We ran DFT (r2SCAN) on ZnAl in R-3m, #166 and found that its abs. cross section per particle volume (small sphere in water, 400–700 nm) is 3.6 μm²/μm³ and its abs. cross section per particle volume (small sphere in water, 700–1350 nm) is 1.3 μm²/μm³.
We ran DFT (r2SCAN) on AgAuAl in Cmcm, #63 and found that its lightness in the CIE L*a*b* color space is 85, its a* is 0.00, its b* is 0.00 and its metric chroma C*_ab is 0.00.
When Tl3La2BiSe6 in C2/m, #12 is calculated with hybrid DFT (HSE06), the calculated minimum direct band gap is 2.12 eV, the calculated band gap in the presence of spin-orbit coupling is 0.94 eV and the calculated minimum vertical band gap in the presence of SOC is 1.64 eV.
When SrRh6Sb4 in P-6m2, #187 is calculated with DFT (r2SCAN), the Sr 4d contribution to N(E_F) in states per eV per Sr atom is 0.26, the Rh 4d contribution to N(E_F) in states per eV per Rh atom is 0.66, the Sb 5s contribution to N(E_F) in states per eV per Sb atom is 0.027 and the Sb 5p contribution to N(E_F) in states per eV per Sb atom is 0.30.
When Sr2PdAl2 in C2/c is calculated with DFT (r2SCAN), the shortest Pd–Al bond length is 2.52 Å and the shortest Sr–Pd bond length is 3.17 Å.
We ran DFT (r2SCAN) on ZnPtSbO6 in P-31c, #163 and found that its occupation n_5p per Sb atom is 1.0, its centre of gravity of the occupied Sb 5p states with respect to the Fermi energy is -5.23 eV, its occupation n_2p per O atom is 5.0 and its centre of gravity of the occupied O 2p states with respect to the Fermi energy is -3.34 eV.
We ran DFT (r2SCAN) on TlIO2F2 in Pca21 and found that its occupation n_2p per O atom is 4.9, its VBM-referenced center of mass of the occupied O 2p partial DOS is -2.03 eV, its occupation n_2p per F atom is 5.6 and its VBM-referenced center of mass of the occupied F 2p partial DOS is -3.45 eV.
We ran DFT (r2SCAN) on Rh2IrSn4 in C2/m, #12 and found that its average QTAIM charge of Rh is -0.75 e, its average QTAIM charge of Ir is -1.14 e and its average QTAIM charge of Sn is 0.66 e.
When Sc3Hf4Zr2 in P-1, #2 is calculated with DFT (r2SCAN), the average QTAIM charge of Sc is 1.15 e, the average QTAIM charge of Hf is -0.77 e and the average QTAIM charge of Zr is -0.18 e.
When K2ThSnTe4 in P2/m is calculated with hybrid DFT (HSE06), the calculated minimum direct band gap is 1.50 eV, the calculated band gap in the presence of spin-orbit coupling is 1.27 eV and the calculated minimum vertical band gap in the presence of SOC is 1.44 eV.
We ran DFT (r2SCAN) on Li2Au4AlSn in R-3m, #166 and found that its imaginary part of the interband dielectric function at 3 eV is 7.7 and its imaginary part of the interband dielectric function at 5 eV is 3.9.
When Y4CoGa12 in Im-3m is calculated with DFT (r2SCAN), the wavelength of the dip in R(λ) is 690 nm and the R at the reflectance dip is 59 %.